Simulation summary

crystal & case & theory & remark & result \\
\hline
nitrided SiO2 on Si(001) & Si dangling bond (backed by three O) with added Cl (charge 0; 5.7 Å into the amorphous SiO2 from the interface; nearest its centre are Cl at 1.0 Å, Si at 1.0 Å and O at 2.1 Å) in a stack & PBEsol on HSE06 geometries & atoms' shifts narrowly missed their lab check; one small model of the interface & initial-state O 1s binding-energy shift caused by the defect (one atom 3.3 Å from the defect's centre) 0.04 eV; initial-state O 1s binding-energy shift caused by the defect (mean over 2 atoms 3.5 Å from the defect's centre, the lower in value of 2 sorts there) -0.04 eV; initial-state O 1s binding-energy shift caused by the defect (one atom 3.5 Å from the defect's centre, the higher in value of 2 sorts there) 0.04 eV; initial-state O 1s binding-energy shift caused by the defect (one atom 3.6 Å from the defect's centre) -0.17 eV; initial-state O 1s binding-energy shift caused by the defect (one atom 3.7 Å from the defect's centre) 0.00 eV; initial-state Si 2p binding-energy shift caused by the defect (one atom 3.7 Å from the defect's centre) 0.08 eV \\
amorphous Al2O3 on an amorphous SiO2 substrate & O vacancy with added 2 H (charge +2; 0.4 Å into the amorphous Al2O3 from the interface; nearest its centre are H at 0.7 Å, H at 1.4 Å and O at 1.8 Å) in a stack & PBEsol on HSE06 geometries & atoms' shifts narrowly missed their lab check; one small model of the interface; includes a wider rearrangement of the stack & initial-state O 1s binding-energy shift caused by the defect (one atom 2.8 Å from the defect's centre) 1.11 eV; initial-state Al 2p binding-energy shift caused by the defect (one atom 2.9 Å from the defect's centre) 2.13 eV; initial-state O 1s binding-energy shift caused by the defect (one atom 3.1 Å from the defect's centre) 1.07 eV; initial-state O 1s binding-energy shift caused by the defect (one atom 3.2 Å from the defect's centre, the lower in value of 2 sorts there) 1.24 eV; initial-state O 1s binding-energy shift caused by the defect (one atom 3.2 Å from the defect's centre, the higher in value of 2 sorts there) 1.44 eV; initial-state Al 2p binding-energy shift caused by the defect (one atom 3.2 Å from the defect's centre) 1.20 eV \\
amorphous Al2O3 on amorphous InGa3Zn2O8 & O vacancy (charge 0; 6.5 Å into the amorphous InGa3Zn2O8 from the interface; nearest its centre are Zn at 1.5 Å, Ga at 1.6 Å and O at 2.3 Å) in a stack & PBEsol on HSE06 geometries & atoms' shifts narrowly missed their lab check; one small model of the interface & initial-state O 1s binding-energy shift caused by the defect (one atom 3.3 Å from the defect's centre, the lower in value of 2 sorts there) -0.12 eV; initial-state O 1s binding-energy shift caused by the defect (one atom 3.3 Å from the defect's centre, the higher in value of 2 sorts there) 0.15 eV; initial-state O 1s binding-energy shift caused by the defect (one atom 3.4 Å from the defect's centre, the lower in value of 2 sorts there) -0.20 eV; initial-state O 1s binding-energy shift caused by the defect (one atom 3.4 Å from the defect's centre, the higher in value of 2 sorts there) -0.12 eV \\
amorphous Al2O3 on amorphous InGaZn4O7 & interstitial H (charge +1; 2.1 Å into the amorphous InGaZn4O7 from the interface; nearest its centre are H at 0.0 Å, O at 1.0 Å and O at 2.4 Å) in a stack & PBEsol on HSE06 geometries & atoms' shifts narrowly missed their lab check; one small model of the interface & initial-state O 1s binding-energy shift caused by the defect (one atom 1.0 Å from the defect's centre) 1.63 eV; initial-state O 1s binding-energy shift caused by the defect (mean over 2 atoms 2.4 Å from the defect's centre) 0.31 eV; initial-state Zn 2p binding-energy shift caused by the defect (one atom 2.4 Å from the defect's centre) 0.22 eV; initial-state Zn 2p binding-energy shift caused by the defect (one atom 2.5 Å from the defect's centre) 0.31 eV; initial-state In 3d binding-energy shift caused by the defect (one atom 2.5 Å from the defect's centre) 0.40 eV; initial-state O 1s binding-energy shift caused by the defect (one atom 2.6 Å from the defect's centre) 0.16 eV \\
amorphous HfO2 on an amorphous InGaZnO4 substrate & O vacancy with added F (charge +1; 0.9 Å into the amorphous InGaZnO4 from the interface; nearest its centre are F at 0.0 Å, In at 2.1 Å and Zn at 2.1 Å) in a stack & PBEsol on HSE06 geometries & atoms' shifts narrowly missed their lab check; one small model of the interface; includes a wider rearrangement of the stack & initial-state O 1s binding-energy shift caused by the defect (one atom 2.9 Å from the defect's centre, the 2nd highest in value of 3 sorts there) 0.22 eV; initial-state O 1s binding-energy shift caused by the defect (one atom 2.9 Å from the defect's centre, the highest in value of 3 sorts there) 0.72 eV; initial-state O 1s binding-energy shift caused by the defect (one atom 3.3 Å from the defect's centre, the lower in value of 2 sorts there) -0.25 eV; initial-state O 1s binding-energy shift caused by the defect (one atom 3.3 Å from the defect's centre, the higher in value of 2 sorts there) -0.10 eV; initial-state In 3d binding-energy shift caused by the defect (one atom 3.3 Å from the defect's centre) -0.33 eV; initial-state Zn 2p binding-energy shift caused by the defect (one atom 3.4 Å from the defect's centre) -0.09 eV \\
amorphous SiO2 on amorphous InGaZnO4 (model 2) & O vacancy (charge 0; 5.7 Å into the amorphous SiO2 from the interface; nearest its centre are Si at 1.2 Å, Si at 1.4 Å and O at 2.2 Å) in a stack & PBEsol on HSE06 geometries & atoms' shifts narrowly missed their lab check; one small model of the interface & initial-state O 1s binding-energy shift caused by the defect (one atom 3.7 Å from the defect's centre) -0.08 eV; initial-state Si 2p binding-energy shift caused by the defect (one atom 3.7 Å from the defect's centre) -0.07 eV; initial-state O 1s binding-energy shift caused by the defect (one atom 3.9 Å from the defect's centre) 0.02 eV; initial-state Si 2p binding-energy shift caused by the defect (one atom 3.9 Å from the defect's centre) -0.02 eV \\
amorphous HfO2 on an amorphous In3GaZn2O8 substrate & O vacancy with added F (charge +1; 2.8 Å into the amorphous In3GaZn2O8 from the interface; nearest its centre are F at 0.0 Å, In at 2.1 Å and Ga at 2.2 Å) in a stack & PBEsol on HSE06 geometries & atoms' shifts narrowly missed their lab check; one small model of the interface & initial-state O 1s binding-energy shift caused by the defect (one atom 2.7 Å from the defect's centre) 0.45 eV; initial-state O 1s binding-energy shift caused by the defect (one atom 2.8 Å from the defect's centre) 0.24 eV; initial-state O 1s binding-energy shift caused by the defect (mean over 2 atoms 2.9 Å from the defect's centre, the lower in value of 2 sorts there) 0.24 eV; initial-state O 1s binding-energy shift caused by the defect (one atom 2.9 Å from the defect's centre, the higher in value of 2 sorts there) 0.30 eV; initial-state O 1s binding-energy shift caused by the defect (mean over 2 atoms 3.1 Å from the defect's centre) 0.25 eV; initial-state O 1s binding-energy shift caused by the defect (one atom 3.4 Å from the defect's centre) 0.34 eV \\
amorphous Al2O3 on an amorphous InGaZnO4 substrate & O vacancy with 2 N in place of 2 O beside it (charge +6; 0.1 Å into the amorphous Al2O3 from the interface; nearest its centre are N at 0.4 Å, N at 0.9 Å and Al at 2.3 Å) in a stack & PBEsol on HSE06 geometries & atoms' shifts narrowly missed their lab check; one small model of the interface; includes a wider rearrangement of the stack; an unsure alignment; atoms move off their sites & initial-state O 1s binding-energy shift caused by the defect (one atom 3.9 Å from the defect's centre) 1.14 eV \\